Calculations on rhombohedral Ge2Se3 in R-3m with r2SCAN+rVV10 yield a magnetic moment of 0.0 μB/atom.
With DFT-r2SCAN, we obtain for Sc3Sb2S in Immm an enthalpy of formation of -1.4 eV per atom.
Calculations on monoclinic Cu4O32Rh4S7Te in Cm with DFT-HSE06 yield a V/N of 14 Å3/atom.
Calculations on triclinic Cd8Hg3Se12Ta in P1 with r2SCAN+rVV10 yield a bulk modulus K of 51 GPa.
Calculations on double perovskite Ca2O6WZn with r2SCAN+U yield a V/N of 12 Å3/atom.
With r2SCAN+U, we obtain for the (1 0 0) surface plane of tetragonal CrCuO6Te in P4_2nm an electron work function of 6.8 eV.
With r2SCAN+rVV10, we obtain for the (0001) surface of Rh3TlPbS2 in R-3m a γ_surf of 0.8 J/m².
Calculations on orthorhombic GaOTi3 in Cmcm with DFT-r2SCAN yield a D_calc of 5.67 g/cm³, a decomposition energy ΔEd (compound minus competing phases) of -21 meV/atom, a crystal binding energy relative to isolated atoms of 5.39 eV per atom and a N(EF) of 0.65 per eV per atom.
With r2SCAN+rVV10, we obtain for orthorhombic AgAsPPr in Pnma (remark: 4f levels left out) a computed electronic band gap of 0.0 eV.
With r2SCAN+rVV10, we obtain for cubic As16In15Ru in I-43m (remark: the magnetic order is undecided) a magnetic moment of 0.0 μB/atom.
Calculations on tetragonal SeSiTh in I4/mmm with r2SCAN+rVV10 yield a D_calc of 8.01 g/cm³, a decomposition energy ΔEd (compound minus competing phases) of 16 meV/atom, a crystal binding energy relative to isolated atoms of 5.99 eV per atom and a N(EF) of 0.14 per eV per atom. In the lab, SeSiTh (tetragonal, P4/nmm) shows a density of 7.96 g/cm³ (directly measured density).
Calculations on the B interstitial in triclinic Ni2Pt3 in P-1 with DFT-r2SCAN yield an E_bind (single B interstitial) of -0.02 eV, an effective volume of one added boron atom of 7.2 Å^3 and a Δμ_tot of the cell upon incorporation of a single B atom of -2 μ_B.
Calculations on the (0 0 1) surface plane of tetragonal HfN5Sc4 in I4/mmm with DFT-r2SCAN (remark: on the first side of (001), next to N and Sc) yield a DFT-r2SCAN reaction barrier for H2 dissociation starting from the free molecule and clean surface of 0.524 eV, an activation barrier Ea for H2(ads) dissociation calculated with the r2SCAN functional of 0.61 eV, a transition-state energy ETS for dissociative adsorption of H2 (r²SCAN) of 0.52 eV and a r2SCAN energy of H2 fragments coadsorbed on neighboring sites of 0.41 eV.
With r2SCAN+rVV10, we obtain for orthorhombic potassium tin tribromide in Pnma a bulk modulus K of 20 GPa.
Calculations on orthorhombic BiLaSn in Cmcm with DFT-r2SCAN yield a bulk modulus K of 54 GPa.
Calculations on filled skutterudite Co4KSb12 with r2SCAN+rVV10 yield a magnetic moment of 0.1 μB/atom.
Calculations on orthorhombic InScTe3 in Cmc2_1 with G0W0 from r2SCAN (with r2SCAN's spin-orbit coupling added) yield a computed difference between the direct and fundamental band gaps (G0W0+SOC) of 0.10 eV.
Calculations on the (011) surface of MnP-type PtGe in Pnma with r2SCAN+rVV10 yield a γ_surf of 1.2 J/m².
With DFT (LDA), we obtain for a dilute Li solute in Zr3InN in Cmcm a ΔH_sol(Li) of 0.77 eV, a dissolution energy of lithium at saturation of 0.85 eV and a misfit volume of Li of -3.8 Å^3.
With DFT-HSE06, we obtain for orthorhombic CaGe2O5 a computed lowest direct bandgap of 4.89 eV, a D_calc of 5.07 g/cm³ and a decomposition energy ΔEd (compound minus competing phases) of 5 meV/atom. Experimentally, CaGe2O5 (phase not stated) has a density of 4.86 g/cm³.
With r2SCAN+U, we obtain for tetragonal barium orthogermanate in I4/mmm a D_calc of 6.57 g/cm³ and a decomposition energy ΔEd (compound minus competing phases) of 153 meV/atom. Experimentally, Ba2GeO4 (orthorhombic, Pnma) has a density of 5.71 g/cm³.
Calculations on Hg3In2Se6 in C2 with DFT-HSE06 yield a computed electronic band gap of 1.0 eV.
Calculations on orthorhombic MnZn5 in Cmmm with DFT-r2SCAN yield a V/N of 14 Å3/atom.
Calculations on Mo3N2 in Immm with DFT-r2SCAN yield a shear modulus G of 164 GPa and a Young's modulus E of 425 GPa.